compound & system & theory & remark & result \\
\hline
insertion reaction SnCl$_4$ + SiH$_2$ → Sn(SiH$_2$Cl)Cl$_3$ in the gas phase & - & PBE0-D3(BJ)//ωB97X-D3(BJ) & - & enthalpy of reaction at 298 K -293.3 kJ/mol \\
gas-phase reaction YBr3 + H2O → YBr2(OH) + HBr & - & r²SCAN-D4//PBE0-D3(BJ) & not checked against measurements & reaction enthalpy at 298 K 38.5 kJ/mol \\
gas-phase reaction Al(N(CH3)2)2Cl → Al(N(CH3)2)2 + Cl & - & ωB97M(2)//PBE0-D3(BJ) & not checked against measurements & reaction enthalpy at 298 K 508.3 kJ/mol \\
gas-phase reaction SbH2(nPr) → SbH3 + propene & - & ωB97M-V//PBE0-D3(BJ) & not checked against measurements & reaction enthalpy at 298 K 89.8 kJ/mol; ΔG (298 K, 1 bar) 44 kJ/mol; ΔG (500 K, 1 bar) 13 kJ/mol; ΔG (700 K, 1 bar) -18 kJ/mol \\
insertion reaction MoO$_2$F$_2$ + SiCl$_2$ → MoO$_2$(SiCl$_2$F)F in the gas phase & - & r²SCAN-D4//ωB97X-D3(BJ) & the same calculation in ωB97M-V missed its lab check on transition metals' reaction enthalpies; a species has a lower, rearranged form & enthalpy of reaction at 298 K -161.1 kJ/mol \\
O-atom transfer MoCl$_4$(g) + N$_2$O(g) → MoOCl$_4$(g) + N$_2$(g) & - & r²SCAN-D4//ωB97X-D3(BJ) & the same calculation in ωB97M-V missed its lab check on transition metals' reaction enthalpies & enthalpy of reaction at 298 K -269.4 kJ/mol \\
the gas-phase silylation HfCl4 + Si2H6 → Hf(SiH3)Cl3 + SiH3Cl & - & PBE0-D3(BJ)//ωB97X-D3(BJ) & not checked against measurements & enthalpy of reaction at 298 K 112.8 kJ/mol \\
gas-phase oxidative addition RhCp(CO) + HCl → RhHCpCl(CO) & - & CCSD(T)//ωB97X-D3(BJ) & the same calculation in ωB97M-V missed its lab check on transition metals' reaction enthalpies & enthalpy of reaction at 298 K -159.5 kJ/mol \\
vapor-phase conversion of B(CH$_3$)$_3$ and Si$_2$H$_6$ into BH(CH$_3$)$_2$ and CH$_3$SiH$_2$SiH$_3$ by exchange of ligands & - & ωB97M-V//ωB97X-D3(BJ) & not checked against measurements & enthalpy of reaction at 298 K 13.1 kJ/mol; ΔG of reaction at 100 °C and 1 bar 4.4 kJ/mol; ΔG of reaction at 200 °C and 1 bar 1.7 kJ/mol; ΔG of reaction at 300 °C and 1 bar -1.1 kJ/mol; ΔG of reaction at 400 °C and 1 bar -3.9 kJ/mol \\
gas-phase reaction Si(CH3)3(N(CH3)2) + Si(NH2)(OSiH3)3 → Si(CH3)3(NH2) + Si(OSiH3)3(N(CH3)2) & second reactant: a molecular model of an amino group on oxide; surface modeled: silicon oxynitride & ωB97M-V//ωB97X-D3(BJ) & not checked against measurements & enthalpy of reaction at 298 K -3.2 kJ/mol; ΔG of reaction at 100 °C and 1 bar -2.8 kJ/mol; ΔG of reaction at 200 °C and 1 bar -2.7 kJ/mol; ΔG of reaction at 300 °C and 1 bar -2.6 kJ/mol; ΔG of reaction at 400 °C and 1 bar -2.5 kJ/mol \\
the gas-phase reaction AlF2I → AlF2 + I & - & r²SCAN-D4//PBE0-D3(BJ) & not checked against measurements & reaction enthalpy at 298 K 326.5 kJ/mol \\
gas-phase reaction SbH2Ph → SbH + C6H6 & - & ωB97M-V//PBE0-D3(BJ) & not checked against measurements & reaction enthalpy at 298 K 62.2 kJ/mol; ΔG (298 K, 1 bar) 30 kJ/mol; ΔG (500 K, 1 bar) 7 kJ/mol; ΔG (700 K, 1 bar) -15 kJ/mol \\